Computed values

[HSE] monoclinic HfO₂ (P2₁/c), chromium dopant on a hafnium site, spin magnetic moments of 2 and 1 μB in charge states +2 and +1, respectively (remark: the same atoms are lower as another defect; the host itself traps this carrier about as well): (+/2+) CTL above the VBM = 0.34 eV, (+/2+) CTL below the CBM = 5.38 eV
[DD-RSH-CAM] ferroelectric LiTaO3 (R3c), C on Ta's site (remark: this method missed its lab check): (−/3+) CTL above the VBM = 2.61 eV, (−/3+) CTL below the CBM = 4.01 eV
[r²SCAN+rVV10 with HSE06 band edges] 2H-MoTe₂, arsenic dopant on a tellurium site (remark: may be too deep; only probably shallow; this method missed its lab check): (−/0) CTL above the VBM = 0.13 eV, (−/0) CTL below the CBM = 1.06 eV
[DD-r²SCAN] beta-Si₃N₄, rhodium in an interstitial position, spin magnetic moments of 2 and 1 μB in charge states +1 and 0, respectively: (0/+) CTL above the VBM = 3.89 eV, (0/+) CTL below the CBM = 3.06 eV